Computed values

| Compound | Space group | Theory | Mass per unit volume [g/cm^3] | ⟨dNN⟩ [Å] | a [Å] | Cell length b [Å] | Unit-cell parameter c [Å] | β angle of the conventional unit cell [°] |
|---|---|---|---|---|---|---|---|---|
| monoclinic SrSn₅Te₆ | No. 12 | PBEsol | 6.228 | 3.145 | 7.793 | 13.49 | 7.784 | 109.5 |